Compound  Space group  Theory  Result
Tl3K2Br5  C2/m, No. 12  r2SCAN with spin–orbit coupling  valence-band spin splitting 0.00 meV; valence-band spin-splitting coefficient α 0.00 eV Å; spin splitting ΔCB 0.00 meV; coefficient α of the linear-in-k spin splitting in the conduction band 0.00 eV Å
C10H6Cl3NO2S  P-1, No. 2  r2SCAN with spin–orbit coupling  valence-band spin splitting 0.00 meV; valence-band spin-splitting coefficient α 0.00 eV Å; spin splitting ΔCB 0.00 meV; coefficient α of the linear-in-k spin splitting in the conduction band 0.00 eV Å
Ga2BaO3S  Imm2, No. 44  r2SCAN with spin–orbit coupling  valence-band spin splitting 3 meV; spin splitting ΔCB 0.00 meV
CeSrRb2S4  P2/m, No. 10  r2SCAN with spin–orbit coupling  valence-band spin splitting 0.00 meV; valence-band spin-splitting coefficient α 0.00 eV Å; spin splitting ΔCB 0.00 meV; coefficient α of the linear-in-k spin splitting in the conduction band 0.00 eV Å